{"formula": "CaMg2AsBi", "sg": "P3m1", "xc": "HSE06", "computed energy gap [eV]": 1.20}
{"formula": "Zn6SSe3Te2", "sg": "P3m1", "case": "at 3 GPa", "xc": "PW91", "mean atomic volume [Å³ per atom]": 23.7}
{"formula": "NbTaO4", "sg": "Cmmm", "xc": "PBEsol", "remark": "without LO-TO splitting", "highest phonon wavenumber at q = 0 (without LO–TO splitting) [cm⁻¹]": 678}
{"formula": "nickel titanium", "sg": "P-6m2", "case": "lattice fixed to that of TiCu", "xc": "AM05", "average DOS within approximately ±0.2 eV of the Fermi level [states/eV per atom]": 1.626, "average Fermi velocity [10⁵ m/s]": 2.459, "highest spin moment of any atom [Bohr magnetons]": 0.000}
{"formula": "GeSi3O8", "sg": "C2/m", "case": "uniaxially strained by +2% along [001]", "xc": "LDA", "longest Si bond length in the first coordination shell [Å]": 1.841, "strain averaged over the two transverse directions [%]": -0.601}
{"formula": "MgCdW2O8", "sg": "P2", "case": "on the lattice of MgZnW2O8", "xc": "PBE", "mean nearest-neighbor separation [Å]": 1.880, "mean Cd-site bond distance (CN = 6) [Å]": 2.216}
{"formula": "2H-WTe2", "sg": "P63/mmc", "case": "+1.5% biaxial strain in the (0001) plane", "xc": "rev-vdW-DF2", "a-axis lattice constant [Å]": 3.588, "unit cell dimension c [Å]": 14.01, "theoretical density [g cm⁻³]": 9.334, "mean nearest-neighbor separation [Å]": 2.746, "shortest Te nearest-neighbour distance [Å]": 2.746, "longest Te bond length in the first coordination shell [Å]": 2.746, "lab value": "unstrained WTe2 (orthorhombic, Pmn21): density 9.43 g/cm³ (298 K)"}
{"formula": "MoSb2", "sg": "Pnnm", "xc": "PET-OMat-S (machine-learned potential)", "mean atomic volume [Å³ per atom]": 24.5}
{"formula": "niobium diantimonide", "sg": "C2/m", "case": "(010)-plane biaxial strain: -3.6%", "xc": "r2SCAN", "average DOS within approximately ±0.2 eV of the Fermi level [states/eV per atom]": 0.172, "E_strain [meV atom⁻¹]": 44.94, "mean in-plane stress σ∥ (positive = tensile) [GPa]": -8.976}
{"formula": "VTaSe5", "sg": "I4mm", "xc": "PBE", "formation enthalpy [eV/atom]": -0.23}
{"formula": "PbCa3", "sg": "Pm-3m", "case": "uniaxially strained by -1.6% along [001]", "xc": "PBEsol", "remark": "doubtful", "average DOS within approximately ±0.2 eV of the Fermi level [states/eV per atom]": 0.278}
{"formula": "CdCr3O7", "sg": "R-3", "xc": "r2SCAN", "highest spin moment of any atom [Bohr magnetons]": 2.250}
{"formula": "rock salt strontia", "sg": "Fm-3m", "case": "at 20 GPa", "xc": "GW (G0W0@LDA)", "computed energy gap [eV]": 5.24, "lab value": "SrO (NaCl type, Fm-3m) at ambient pressure: band gap 6.0 eV (approximate)"}
{"formula": "aluminium antimonide", "case": "uniaxially strained by -0.8% along [110]", "xc": "GW (G0W0@PBE)", "computed energy gap [eV]": 1.64, "lab value": "unstrained AlSb (F-43m): band gap 1.6 eV (300 K)"}
{"formula": "Fe2CoNi", "sg": "P4/mmm", "xc": "LDA", "Fermi-level density of states [states/eV per atom]": 1.214, "average Fermi velocity [10⁵ m/s]": 2.834, "DOS spin polarization near EF [%]": -23.37, "highest spin moment of any atom [Bohr magnetons]": 2.473}
{"formula": "HgCdS2", "sg": "P3m1", "xc": "PBEsol", "mean atomic volume [Å³ per atom]": 25.2}